Calculated properties

DFT (LDA) run on (1 1 0)-oriented fcc copper surface, 11.3 Å thick finished: E_vac − EF = 4.7 eV; vs expt.: work function 4.5 eV (single crystal, (110) face, angle-resolved photoemission)
DFT-PBE run on Li2AuP in P63/mmc, (0001) surface, 15.6 Å film finished: E_vac − EF = 1.9 eV
DFT-PBE run on PtSe2, Bi substituting for Pt in a sheet, 14.3% Bi finished: E_vac − EF = 5.0 eV
DFT-r2SCAN run on (112̄0)-oriented CNNb₂ surface in P3m1, 9.8 Å thick finished: E_vac − EF = 3.8 eV
DFT-r2SCAN run on (0 1 0)-oriented IrSiTa surface in Pnma, 5.7 Å thick finished: E_vac − EF = 4.7 eV
DFT (LDA) run on TaPbSe2 in P-6m2, (11-20) surface, 7.0 Å film finished: E_vac − EF = 4.6 eV
DFT-PBEsol run on Nb2AsP in Imm2, (010) surface, 5.1 Å film finished: E_vac − EF = 4.5 eV
DFT-PBE run on (0 0 1)-oriented cobalt monoboride surface in Pnma, 7.8 Å thick finished: E_vac − EF = 5.0 eV
WC run on (0 1 0)-oriented MoW surface in Cmmm, 4.5 Å thick finished: E_vac − EF = 4.8 eV
PBE+D3(BJ) run on (0 0 1)-oriented AgLi₂Sn₂ surface in I4₁/amd, 5.0 Å thick finished: E_vac − EF = 3.4 eV
DFT-r2SCAN run on IrPdGe2 in Pmc21, (010) surface, 6.2 Å film finished: E_vac − EF = 4.4 eV
DFT-PBE run on (1 0 0)-oriented anti-rutile dititanium nitride surface, 12.4 Å thick finished: E_vac − EF = 3.3 eV
DFT (LDA) run on BiSb₃SeTe₅, neutral point defect V_Sb (site 2 of 3) in a sheet, simulation box of 20 atoms (remark: doubtful) finished: E_vac − EF = 5.3 eV
DFT-PBE run on (1 1 0)-oriented CHf₃N₂ surface in I4/mmm, 9.2 Å thick finished: E_vac − EF = 2.5 eV
optB88-vdW run on (1 1 0)-oriented Ge₄TiV surface in F222, 8.5 Å thick finished: E_vac − EF = 4.0 eV
RPBE run on (1 0 1)-oriented cupric oxide surface in P4₂/mmc, 7.7 Å thick finished: E_vac − EF = 4.8 eV; vs expt.: CuO (C2/c): work function 5.34 eV (photoemission)
DFT-r2SCAN run on TiTaSi4 in F222, (110) surface, 4.1 Å film finished: E_vac − EF = 4.1 eV
r2SCAN+rVV10 run on NbSTe₃W, isolated sheet finished: E_vac − EF = 5.2 eV
DFT (LDA) run on (0 0 1)-oriented HfN₂Zr surface in I4₁/amd, 9.0 Å thick finished: E_vac − EF = 2.5 eV
DFT-r2SCAN run on (1 1 0)-oriented Fe₂MnNi₃ surface in Pmmm, 4.0 Å thick finished: E_vac − EF = 4.7 eV
vdW-DF2 run on (112̄0)-oriented Al₄CuRu surface in R3̄m, 8.1 Å thick finished: E_vac − EF = 4.3 eV
DFT-r2SCAN run on VSe2, sheet, under +1.5% of biaxial strain in its plane (remark: not the ground state; doubtful) finished: E_vac − EF = 5.0 eV
DFT-PBEsol run on HfTi₃, (0001)-oriented film, ~9 Å thick finished: E_vac − EF = 4.5 eV
DFT-r2SCAN run on (1 0 0)-oriented D023 zirconium trialuminide surface in I4/mmm, 10.0 Å thick finished: E_vac − EF = 4.3 eV; vs expt.: ZrAl3 (phase not stated): work function 3.31 eV (1400 K, approximate)